amorphous-phase Zn2SiO4, reaction Si-O + H2 → Si-H + H-O of one molecule with one Si-O bond, one site selected for a low-lying product, d(Si–O) = 1.65 Å, attacked Si with 4 O neighbors, leaving O with 1 Si and 2 Zn, ∠ at O = 91° and 111° from this bond / r2SCAN on r2SCAN+rVV10 geometries (remark: barely checked against measurements; a learned potential made the glass; other bonds change too; probably about 0.2 eV too low, to judge by coupled cluster on molecules; the search is unsure in glasses with a metal; reducing the cations instead may be far more favourable) / saddle-point energy (isolated molecule + pristine glass taken as zero): 2.17 eV / activation barrier ΔE‡ referenced to the molecule's most stable precursor state at the bond: 1.88 eV
isolated Mn adatom on Ir(111) under 3% biaxial compressive strain / transition-state theory on RPBE with r2SCAN+rVV10's prefactor (remark: not checked against measurements; only a scale, as the barrier is under 3 kT) / hopping rate per path in the easiest direction at 400 °C: 1.9e+11 s⁻¹
ligand redistribution MoH3Cl2(g) + SiH4(g) → MoH4Cl(g) + SiH3Cl(g) / ωB97X-D3(BJ) / ΔS‡(298 K, 1 bar) relative to separated reactants on the doublet surface: -141.3 J/(mol K) / change in zero-point energy on going from the free reactants to the doublet transition state: 7.8 kJ/mol
t-phase Hf0.5Zr0.5O2 (space group P42/nmc) with 3.12 cation% Mg and 6.25 cation% Ta, zero pressure, one Zr15Hf14Ta2MgO64 SQS / DFT (PBEsol) (remark: not checked against measurements; the tetragonal cell is distorted, and is tetragonal only on average) / minimum pseudocubic lattice parameter: 5.062 Å / intermediate pseudocubic lattice parameter: 5.063 Å / largest of the three pseudocubic cell lengths: 5.175 Å
β-Si3N4(0001) with 6.0 Si-H and 6.0 NH per nm², surface N atom (bonded to 2 Si, and to O of the adsorbate; 0.3 Å above the adsorbate-free surface's top heavy atom) beside reacted O3 (split into OH (with H from the slab, on Si), O (on Si) and O (on N)), surface coverage 0.67 nm⁻² / r2SCAN+rVV10 (remark: other products may be lower) / length of the shortest nitrogen–silicon bond: 1.80 Å / longest N–Si bond: 1.81 Å / N–O(ads) bond length: 1.27 Å
monoclinic ZrO2 (space group P21/c), Cl on O's site next to Y on Zr's site, charge -1, spin 1/2, on the O site with 3 Zr at a mean 2.09 Å, about C1 symmetry, nucleus: Zr with 6 O at 2.09 to 2.29 Å and 1 Cl at 2.46 Å, with the most spin / HSE06 hybrid DFT (remark: hardly checked against measurements for such a metal; the orbital term is left out, and may be large; the isotropic part lacks core polarization) / axial hyperfine parameter b of ⁹¹Zr (defined by A∥ = a + 2b): 10.3 MHz
a-InZnO (In:Zn = 5:1), O atom (neighbours In at 2.11 Å (which has 5 O), In at 2.14 Å (5 O), In at 2.20 Å (5 O); 3.22 Å from the defect) at an O vacancy (charge +2; the missing O was bonded to 3 In; nearest metals In at 2.3 Å, In at 2.5 Å, In at 3.0 Å, In at 3.6 Å and In at 3.7 Å) / HSE06 ΔSCF on r2SCAN geometries (remark: not checked against measurements; a learned potential made the glass; includes a lasting rearrangement of the glass; without the cell's charged background, about 0.2 eV higher per unit of positive charge) / O 1s BE shift vs. mean O BE of the defect-free film: -0.11 eV
amorphous In-Ga oxide (In:Ga = 1:1), H atom (neighbours Ga at 1.63 Å (which has 4 O), In at 2.06 Å (5 O); nearest O at 2.52 and 2.55 Å) at an O vacancy holding two H (charge 0; as two H on metals; the missing O was bonded to 2 In and 1 Ga; nearest metals Ga at 1.7 Å, In at 2.2 Å, In at 2.2 Å, In at 3.6 Å and Ga at 3.7 Å) / HSE06 on r2SCAN geometries (remark: such values missed their lab check, which had only other elements; a learned potential made the glass) / ²H quadrupole coupling C_Q (eQV_zz/h): 0.071 MHz / quadrupolar asymmetry parameter ηQ: 0.09
perovskite-type PbTiO3, P1 film in (110) orientation, strained 0% along both in-plane directions, a ≤ b in the pseudocubic basis / DFT (PBEsol) (remark: not checked against measurements) / length of lattice vector a: 3.862 Å / length of lattice vector b: 4.088 Å / unit cell parameter c: 3.991 Å / volume per f.u.: 63.01 Å³ / mean octahedron–anion–octahedron bond angle: 166.7 deg / largest departure of a unit-cell angle from 90°: 0.4 deg
acid dissociation [Ca(NO3)(H2O)6]⁺(aq) ⇌ [Ca(NO3)(OH)(H2O)4](aq) + H2O + H⁺(aq), ligand, in any protonation state: nitrate / ωB97M-V/SMD//B3LYP-D4 with 12 explicit outer waters (remark: this method missed its lab check; the method's mean absolute error on like measurements is 1.6 log units; a species may have a lower form) / pKa value at 25 °C: 14.0 / ΔrG⦵(25 °C): 79.8 kJ/mol
rock salt MgO, Os_Mg defect, N↑ − N↓ equivalent to 1 μB at q = +1 and 0 μB at q = 0 / r2SCAN meta-GGA (remark: the carrier changes its orbital on the way; such barriers missed their lab check, and real ones can be far lower) / classical thermal barrier for electron capture from the 1D configuration-coordinate model, starting charge state +1: 0.64 eV / nonradiative electron capture barrier in the Marcus approximation, charge state +1 before capture: 0.65 eV / Marcus barrier for hole capture in charge state 0: 0.61 eV
reaction of SiH3N(CH3)2 with H2O2 to form SiH3OOH and HN(CH3)2 in the gas phase / PBE0-D3(BJ)//ωB97X-D3(BJ) / ΔHr(T = 298 K): -26.6 kJ/mol